- Ag interstitial in a-Ta50N32O18, relaxed from the largest voids, mean over sites: PBEsol on r²SCAN geometries (remark: not checked against measurements; a learned potential made the glass; the glass settled further at some sites) solution energy with respect to elemental bulk Ag 1.91 eV
- TiSi (space group Pnma), V_Ti–H complex, H next to 3 Ti and 4 Si, including the vacancy's formation, H taken from H2 gas, removed Ti referred to the pure element: r²SCAN (remark: not checked against measurements) E_sol (no ZPE) 3.37 eV, solution energy E_sol including zero-point energy 3.39 eV
- Ru interstitial in a-Si2N2O, charge +2, Fermi level at mid-gap, mean over cells' lowest sites: DD-PBE0 on r²SCAN geometries (remark: not checked against measurements; a learned potential made the glass; the guest binds to a flaw of the glass in some cells) solution energy relative to an isolated Ru atom -0.82 eV
- NiSi (space group Pnma), Sn-for-Si substitution, rich limits set by the pure elements or spontaneous vacancies, ignoring other compounds: optB86b-vdW on r²SCAN geometries (remark: not checked against measurements) Sn impurity formation energy in the Ni-rich limit, referenced to bulk Sn 0.26 eV, Sn impurity formation energy in the Si-rich limit, referenced to bulk Sn 1.24 eV
- interstitial Zn in organosilicate glass (SiCOH) with a CH3/Si ratio of 2/3, charge +1, Fermi level at mid-gap, mean over cells' lowest sites: DD-PBE0 on r²SCAN geometries (remark: not checked against measurements; the glass is a bond-switching model) solution energy relative to an isolated Zn atom 0.60 eV
- Rh interstitial in a-Ni50Zr50, relaxed from the largest voids, mean over sites: RPBE on r²SCAN geometries (remark: not checked against measurements; a learned potential made the glass) solution energy with respect to elemental bulk Rh -1.03 eV, solution energy at the saddle point of the lowest-barrier hop, relative to bulk Rh -0.24 eV
- Al interstitial in a-GeO2, charge +1, Fermi level at mid-gap, mean over cells' lowest sites: r²SCAN (remark: not checked against measurements; a learned potential made the glass) solution energy with respect to elemental bulk Al -4.33 eV, solution energy relative to an isolated Al atom -7.92 eV
- TiAlN2 (space group I41/amd), Zn interstitial, an ordered alloy: r²SCAN (remark: not checked against measurements) Zn defect formation energy (reference: elemental bulk Zn) 9.72 eV
- an extra Al atom in amorphous SiOₓ with x = 1.5, charge +1, Fermi level at mid-gap, mean over cells' lowest sites: DD-PBE0 on r²SCAN geometries (remark: not checked against measurements; the glass is a bond-switching model) solution energy relative to an isolated Al atom -1.73 eV
- CoSi2 (space group Fm-3m), Ru-for-Si substitution: r²SCAN (remark: not checked against measurements) defect formation energy of dissolved Ru, chemical potentials fixed by bulk Ru and bulk Si 0.73 eV
- NiAl (space group Pm-3m), Ge-for-Ni substitution, rich limits set by the pure elements or spontaneous vacancies, ignoring other compounds: PBEsol on r²SCAN geometries (remark: not checked against measurements) Ge impurity formation energy in the Ni-rich limit, referenced to bulk Ge 2.27 eV, Ge impurity formation energy in the Al-rich limit, referenced to bulk Ge 1.15 eV
- Ir (space group Fm-3m), vacancy-trapped iodine, I next to 12 Ir, including the vacancy's formation, I taken from HI with release of H2: r²SCAN+rVV10 on rescaled r²SCAN geometries (remark: not checked against measurements) E_sol (no ZPE) 4.69 eV, impurity solution energy after r2SCAN zero-point correction 4.70 eV
- HfN (space group Fm-3m), V_Hf–O complex, O next to 3 Hf and 4 N, including the vacancy's formation, O taken from O2 gas, removed Hf referred to the pure element: r²SCAN (remark: not checked against measurements; a site further from the vacancy may bind it more) E_sol (no ZPE) 0.41 eV, solution energy E_sol including zero-point energy 0.47 eV
- densified amorphous SiO2 network, one Ne atom, at one cell's lowest site, centred 2.63 Å from the nearest atom of the undisturbed glass, closest contact Ne to O 2.71 Å: r²SCAN on r²SCAN+rVV10 geometries (remark: not checked against measurements; the glass is a bond-switching model) E_sol (vs. free gas, < 0 if bound) 0.05 eV
- Ti (space group P63/mmc), B interstitial, most stable site, B next to 6 Ti, B taken from B2H6 with release of H2: r²SCAN (remark: this method missed its lab check on heats of solution) E_sol (no ZPE) -0.28 eV, solution energy E_sol including zero-point energy -0.62 eV
- Ru interstitial in a-Ta2O5, charge -1, Fermi level at mid-gap, mean over cells' lowest sites: r²SCAN (remark: not checked against measurements; a learned potential made the glass; charge or spin leaves the guest in some cells) solution energy with respect to elemental bulk Ru 4.24 eV, solution energy relative to an isolated Ru atom -2.03 eV
- Rh (space group Fm-3m), O interstitial, most stable site, O next to 4 Rh, O taken from H2O with release of H2: PBEsol on rescaled r²SCAN geometries (remark: the same calculation in r2SCAN missed its lab check on heats of solution) E_sol (no ZPE) 3.95 eV, impurity solution energy after r2SCAN zero-point correction 3.76 eV
- Si2N2O in the amorphous state, one triplet O2 molecule, at one cell's lowest site, centred 2.42 Å from the nearest atom of the undisturbed glass, closest contact O to O 2.54 Å: PBE0-D3(BJ) on r²SCAN+rVV10 geometries (remark: not checked against measurements; a learned potential made the glass; the search can miss sites where the gas takes an electron or reacts) E_sol (vs. free gas, < 0 if bound) 0.50 eV
- an extra Mg atom in amorphous Ru50Ta50, relaxed from the largest voids, mean over sites: r²SCAN (remark: not checked against measurements; a learned potential made the glass) solution energy with respect to elemental bulk Mg 0.88 eV
- amorphous Si42C10O64 cell representing H-free SiOC with 9 at.% C, one CO molecule, at one cell's lowest site, centred 3.07 Å from the nearest atom of the undisturbed glass, closest contact C to O 2.94 Å: r²SCAN on r²SCAN+rVV10 geometries (remark: not checked against measurements; the glass is a bond-switching model; for the intact gas, which may also react with the glass) E_sol (vs. free gas, < 0 if bound) -0.11 eV
- interstitial Zn solute atom in hydrogen-containing amorphous silicon nitride (SiN:H, 20% H), charge +1, Fermi level at mid-gap, mean over cells' lowest sites: r²SCAN+rVV10 on r²SCAN geometries (remark: not checked against measurements; the glass is a bond-switching model; the guest binds to a flaw of the glass in some cells) solution energy with respect to elemental bulk Zn 1.91 eV, solution energy relative to an isolated Zn atom 0.22 eV
- hydrogenated amorphous silicon carbonitride (SiCN:H) with 21% H (modelled as Si46N32C26H28), one Ne atom, at one cell's lowest site, centred 2.34 Å from the nearest atom of the undisturbed glass, closest contact Ne to H 2.35 Å: r²SCAN+rVV10 (remark: not checked against measurements; the glass is a bond-switching model; bonds of the glass change; counted from a lower form of the glass) E_sol (vs. free gas, < 0 if bound) -0.15 eV, ZPE correction to E_sol 0.01 eV
- TiN (space group Fm-3m), Ta on Ti's site, rich limits set by the pure elements or spontaneous vacancies, ignoring other compounds: r²SCAN (remark: not checked against measurements) Ta impurity formation energy in the Ti-rich limit, referenced to bulk Ta 0.81 eV, Ta impurity formation energy in the N-rich limit, referenced to bulk Ta -1.41 eV
- W (space group Im-3m), B interstitial, most stable site, B next to 6 W, B taken from α-rhombohedral B: PBEsol on rescaled r²SCAN geometries (remark: the same calculation in r2SCAN missed its lab check on heats of solution) E_sol (no ZPE) 2.18 eV
- Ti2N (space group P42/mnm), Si interstitial: RPBE on r²SCAN geometries (remark: not checked against measurements; a lower, disordered structure isn't counted; it pushes an atom of N off its site) Si defect formation energy (reference: elemental bulk Si) 2.92 eV
- OSG (SiCOH) with one methyl group per Si atom (modeled as Si22C22O33H66), one Ne atom, at one cell's lowest site, centred 2.6 Å from the nearest atom of the undisturbed glass, closest contact Ne to H 2.62 Å: r²SCAN on r²SCAN+rVV10 geometries (remark: not checked against measurements; the glass is a bond-switching model) E_sol (vs. free gas, < 0 if bound) -0.05 eV
- hydrogenated amorphous carbon (a-C:H) with 36% H (modelled as C96H54), one HCl molecule, at one cell's lowest site, centred 2.78 Å from the nearest atom of the undisturbed glass, closest contact H to C 2.22 Å: PBE0-D3(BJ) on r²SCAN+rVV10 geometries (remark: not checked against measurements; the glass is a bond-switching model; for the intact gas, which may also react with the glass) E_sol (vs. free gas, < 0 if bound) -0.57 eV
- ZrN (space group Fm-3m), V_N–Cl complex, Cl next to 6 Zr and 12 N, including the vacancy's formation, Cl taken from Cl2 gas, removed N referred to the pure element: PBEsol on rescaled r²SCAN geometries (remark: not checked against measurements) E_sol (no ZPE) 4.09 eV, impurity solution energy after r2SCAN zero-point correction 4.14 eV
- amorphous SiOCN with 11% H (modelled as Si40O40N18C10H14), one HF molecule, at one cell's lowest site, centred 1.83 Å from the nearest atom of the undisturbed glass, closest contact H to N 1.45 Å: PBE0-D3(BJ) on r²SCAN+rVV10 geometries (remark: not checked against measurements; the glass is a bond-switching model; for the intact gas, which may also react with the glass) E_sol (vs. free gas, < 0 if bound) -0.78 eV
- RuSi (space group Pm-3m), V_Si–B complex, B next to 4 Ru and 1 Si, including the vacancy's formation, B taken from α-rhombohedral B, removed Si referred to the pure element: PBEsol on rescaled r²SCAN geometries (remark: not checked against measurements) E_sol (no ZPE) 1.90 eV
- CuAl2 (space group I4/mcm), V_Al–He complex, He next to 9 Al and 4 Cu, including the vacancy's formation, He taken from He gas, removed Al referred to the pure element: r²SCAN (remark: not checked against measurements) E_sol (no ZPE) 2.24 eV, solution energy E_sol including zero-point energy 2.31 eV
- TaC (space group Fm-3m), N trapped at a vacancy of C, N next to 6 Ta, including the vacancy's formation, N taken from N2 gas, removed C referred to the pure element: r²SCAN+rVV10 on rescaled r²SCAN geometries (remark: not checked against measurements) E_sol (no ZPE) -0.91 eV, impurity solution energy after r2SCAN zero-point correction -0.91 eV